InGa3Se4 [No. 8] by r2SCAN+D4 (remark: doubtful: it includes the strain energy of another functional's geometry) -> formation energy from the elements -0.7 eV atom⁻¹
Zr2InN [R-3m] by r2SCAN+SOC (remark: doubtful: it includes the strain energy of another functional's geometry) -> formation energy from the elements -1.2 eV atom⁻¹
RhNiAl2 [No. 123] by DFT (r2SCAN) -> formation energy from the elements -0.9 eV atom⁻¹
Si2CGe [No. 5] by DFT (r2SCAN) -> formation energy from the elements 0.1 eV atom⁻¹
AgCu3Ni2Sn2 [No. 166] by hybrid DFT (HSE06) (remark: doubtful: it includes the strain energy of another functional's geometry) -> formation energy from the elements -0.1 eV atom⁻¹
KTlAu2Te2 [P-3m1] by hybrid DFT (HSE06) (remark: doubtful: it includes the strain energy of another functional's geometry) -> formation energy from the elements -0.5 eV atom⁻¹
TaNb3Rh12 [No. 229] by DFT (r2SCAN) -> formation energy from the elements -0.6 eV atom⁻¹
CaGa2Sn [Pnma] by DFT (r2SCAN) -> formation energy from the elements -0.4 eV atom⁻¹